Computed values

Task: estimate the DD-PBE0 on HSE06 geometries result for Cl on the O site neighboring Sr on the Zr site in baddeleyite (ZrO2) (charge -2, spin 1/2, on the O site with 3 Zr at a mean 2.09 Å, about C1 symmetry, nucleus: Zr with 7 O at 2.05 to 2.27 Å, 5.57 Å from the atom with the most spin).
Answer: spin-up minus spin-down electron count in the atom's Voronoi cell 0.004 electrons

Task: estimate the DD-PBE0 on HSE06 geometries result for As on Si's site next to Be on Si's site in 4H-SiC (space group P63mc) (4H polytype, charge 0, spin 1/2, on the hexagonal site of Si and the quasi-cubic site of Si, about C1 symmetry, nucleus: Si with 4 C at 1.86 to 1.90 Å, 1.86 Å from the atom with the most spin, the 2nd highest in isotropic coupling's size of 3 such).
Answer: spin-up minus spin-down electron count in the atom's Voronoi cell 0.007 electrons